DFT results

[PET-MAD-S 1.6 (machine-learned potential)] titanium tantalum niobium carbide (TiTa2NbC4) (space group R3m): stiffness matrix element C44 = 202.2 GPa, ν (Hill average) = 0.234, longitudinal sound velocity v_l (polycrystalline) = 6.562 km s⁻¹, transverse elastic wave velocity in the polycrystal = 3.866 km s⁻¹, Debye temperature derived from elastic moduli = 574.8 K
[PET-OMat-S (machine-learned potential)] rhodium telluride (RhTe2) (space group Pnnm), -0.5% [010] uniaxial strain: strain energy per atom = 0.171 meV atom⁻¹, σ (uniaxial, tension positive) = -0.452 GPa